First-principles data

Crystal & Space group & Case & Theory & Remark & Result & lab value \\
\hline
FeSn$_4$ & P4/mcc & - & PET-OMat-S (machine-learned potential) & doubtful: it relaxed to a cell whose proportions differ from the given one's by over 8% & cell volume per atom 23.7 Å³ per atom & - \\
Sr$_2$S$_3$ & P-1 & - & HSE06 & - & cell volume per atom 26.1 Å³ per atom & - \\
alpha-ZrCr$_2$ & - & - & r2SCAN & - & cell parameter a 7.093 Å; crystallographic density D$_x$ 7.268 g cm⁻³; avg. NN distance r$_{NN}$ 2.652 Å; shortest Zr nearest-neighbour distance 2.941 Å; d$_{max}$ from Zr to its first coordination shell 3.071 Å & a = 7.193 Å (MgCu2 type); ZrCr2 (phase not stated): density 6.8 g/cm³ \\
NbSn$_3$S$_2$Se$_6$ & P2/m & under uniaxial strain of -1.5% in the [001] direction, other dimensions fixed & LDA & - & density of electronic states g(E) within roughly 0.4 eV on either side of the Fermi level 0.284 states/eV per atom & - \\
Mn$_2$HfTeO$_8$ & Cmmm & NM calculation & mBEEF & doubtful: this method may have relaxed the cell to another structure than the given one & energy difference ΔE with respect to the ferromagnetically initialised state 1814 meV per Mn atom & - \\
TiReSe$_4$ & - & freestanding sheet & LDA & - & density of electronic states g(E) within roughly 0.2 eV on either side of the Fermi level 0.454 states/eV per atom & - \\
MgCdZnS$_3$ & P6$_3$mc & - & BLYP & - & electron effective mass 0.17 m0 & - \\
CsNa$_2$VSe$_4$ & I-42m & - & LDA & - & calculated band gap 0.94 eV & - \\
SnGeSe2 & Pm & - & HSE06@PBE & - & calculated lowest direct bandgap 1.353 eV & - \\
CuLi8 & I4/mmm & - & r2SCAN & - & crystallographic density D$_x$ 1.244 g cm⁻³ & - \\
BaCaZr$_2$O$_6$ & Amm2 & same cell size and shape as BaCaTi$_2$O$_6$ & PBEsol & - & calculated band gap 3.55 eV & - \\
TiRh & P4/mmm & - & vdW-DF3-opt2 & - & density of electronic states g(E) within roughly 0.2 eV on either side of the Fermi level 1.259 states/eV per atom; Fermi-surface average of v$_F$ 3.491 10⁵ m/s & - \\
zinc aluminate (ZnAl$_2$O$_4$) & Cmcm & - & PBEsol & - & wavenumber of the lowest-lying optical phonon at the Brillouin zone centre (negative if imaginary) 57.83 cm⁻¹; orientationally averaged electronic relative permittivity ε$_r$,∞ 3.804; long-wavelength refractive index n$_∞$ averaged over polarisation directions 1.950 & ZnAl2O4 (gahnite (spinel)): refractive index 1.805 (single crystal, at 589 nm, natural mineral) \\
C6H3I2NO3 & P-1 & - & optB88-vdW & - & calculated band gap 1.61 eV & - \\
SrAu$_5$Zn & I-4m2 & - & r2SCAN+rVV10 & - & calculated band gap 0.00 eV & - \\
cubic GeTe & Fm-3m & at 2 GPa & r2SCAN & - & density of electronic states g(E) within roughly 0.2 eV on either side of the Fermi level 0.038 states/eV per atom & - \\
Sn$_2$Pt$_2$S$_3$Se$_5$ & Pm & same cell size and shape as Ti$_2$Pt$_2$S$_3$Se$_5$ & r2SCAN+rVV10 & - & calculated band gap 0.59 eV & - \\
InAl$_2$P$_3$ & C2/m & at 1 GPa & TM & - & calculated lowest direct bandgap 0.674 eV & - \\
Sr$_3$MoO$_6$ & C2/m & at 20 GPa & CAM-B3LYP & - & onset energy of strong light absorption (abs. coeff. 10/μm) 7.431 eV; reflectance R at λ = 589 nm 9.749 %; refractive index n (λ = 589 nm) 1.908; absorption index k at 589 nm 0.000; refractive index n (λ = 193 nm) 2.231; absorption index k at 193 nm 0.000 & - \\
CdTlN$_3$O$_6$ & R3 & - & PBEsol & - & electron effective mass 2.20 m0 & - \\
carbon diselenide (CSe$_2$) & Pa-3 & at 1.5 GPa & DD-r2SCANH & - & calculated lowest direct bandgap 3.702 eV & - \\
CdSnSSe & Pmm2 & - & LDA & - & cell volume per atom 22.4 Å³ per atom & - \\
C$_{24}$H$_{28}$N$_2$O$_4$ & C2/c & at 3 GPa & optB88-vdW & - & electron effective mass 1.37 m0 & - \\
LiAg$_2$TlSe$_2$ & P-3m1 & - & r2SCAN & - & cell volume per atom 22.9 Å³ per atom & - \\